With DFT (r2SCAN), we obtain for Na₃Ga₃Te₂O₁₂ garnet a volume per atom of 11.8 A^3/atom.
With DFT (r2SCAN), we obtain for trigonal Pd₂Cu (0001) in P3̄m1, No. 164 an E_vac − E_F of 5.20 eV.
Calculations on tetragonal La₂ThTa₂N₆ in I4/mmm, No. 139 with DFT (r2SCAN) yield a total magnetic moment per atom of 0.00 μB per atom.
With hybrid DFT (HSE06), we obtain for hexagonal Ba₃BiBO₃ in P6₃/mmc, No. 194 a theoretical smallest direct band-gap energy E_g,dir of 2.36 eV, a theoretical fundamental gap including spin–orbit effects of 1.94 eV, a crystallographic density D_x of 5.60 g/cc and a signed distance to the hull of all other phases (positive above) of -37 meV atom⁻¹.
With DFT (r2SCAN), we obtain for rhombohedral HfTiCN (101̄4) in R3m, No. 160 a surface energy per unit area of 1.62 J m⁻².
Calculations on orthorhombic BaZnS₂ in Pnma, No. 62 with hybrid DFT (HSE06) yield a theoretical smallest direct band-gap energy E_g,dir of 2.87 eV and a theoretical fundamental gap including spin–orbit effects of 2.86 eV.
With DFT (r2SCAN), we obtain for Ti5V4C6 in P21/m a bulk modulus B_0 of 191 GPa.
With hybrid DFT (HSE06), we obtain for Ti4SnO10 in P-1 a theoretical bandgap energy of 3.52 eV.
With BEEF-vdW, we obtain for orthorhombic NaGaSi₂O₆ in Pbca, No. 61 a crystallographic density D_x of 3.73 g/cc.
With HSE06+D3, we obtain for orthorhombic (NO₂)₈(IF₆)(PF₆)₇ in Cmmm, No. 65 a total magnetic moment per atom of 0.00 μB per atom.
With DFT-PBEsol, we obtain for monoclinic Na₂AgSbO₄ in P2/c, No. 13 a crystallographic density D_x of 5.42 g/cc and a signed distance to the hull of all other phases (positive above) of 18 meV atom⁻¹.
Calculations on a neutral vacant O site (Va_O) in orthorhombic Mg₃MnO₄ in Cmmm, No. 65 (μ_O at the O-rich limit) with r2SCAN+U yield an energy of formation of 6.58 eV.
With DFT (r2SCAN), we obtain for tetragonal MnCoAl₂ in I4/mmm, No. 139 a volume per atom of 12.5 A^3/atom.
With DFT (r2SCAN), we obtain for trigonal ScTi₈O₆ in P3̄m1, No. 164 (remark: the magnetic order is undecided) a largest local moment of 0.78 μ_B, a saturation magnetic polarisation J_s of 0.00 T and an absolute spin polarisation at the Fermi level of 0.00 %.
With DFT (r2SCAN), we obtain for trigonal Sc₂Ti₂Cu₂C₃ in P3̄m1, No. 164 a bulk modulus B_0 of 140 GPa.
With DFT (r2SCAN), we obtain for Ba2ZrO3 in Immm an equilibrium crystal shape (ECS) elongation of 1.34, a degree of flatness of the equilibrium particle shape of 1.27, a Wulff area ratio A_{hkl}/A_total for the dominant form of 43 %, an area-averaged γ of the equilibrium crystal shape (ECS) of 0.65 J m⁻², a 5 nm particle formation energy of -2.766 eV/atom and a degree of sphericity of the equilibrium crystal habit of 0.85.
Calculations on orthorhombic CsInH₄ (110) in Pnma, No. 62 with DFT (r2SCAN) yield a surface energy per unit area of 0.12 J m⁻².
Calculations on orthorhombic BaWS₄ (101) in Pnma, No. 62 with r2SCAN+rVV10 (remark: perhaps lowered by a distortion) yield a surface energy per unit area of 0.37 J m⁻².
With r2SCAN+rVV10, we obtain for the (010) surface of Bi2BeTaVO9 in Cm an IE (semilocal DFT) of 9.44 eV and an electron affinity E_ea calculated with a semilocal XC functional of 7.90 eV.
With r2SCAN+rVV10, we obtain for tetragonal Na₂Zn₁₁S₁₂ in P4̄m2, No. 115 a modulus of elasticity in shear of 35 GPa and a Young's modulus of elasticity of 90 GPa.
Calculations on cubic Ni₁₂Si₃As in Im3̄m, No. 229 with DFT (r2SCAN) yield a volume per atom of 10.6 A^3/atom.
Calculations on trigonal MnFe₃O₂N₃ in P3m1, No. 156 with DFT (r2SCAN) yield a crystallographic density D_x of 4.88 g/cc and a cohesive energy E_c of 4.83 eV/atom.
With DFT (r2SCAN), we obtain for triclinic PtCu₈ in P1̄, No. 2 a r²SCAN adsorption energy of H of -0.45 eV and a r2SCAN-calculated ΔΔE_ads(H − S) of 1.06 eV.
With r2SCAN+U, we obtain for monoclinic ZnIn₃V₄O₁₆ in P2/m, No. 10 a modulus of elasticity in shear of 37 GPa and a Young's modulus of elasticity of 97 GPa.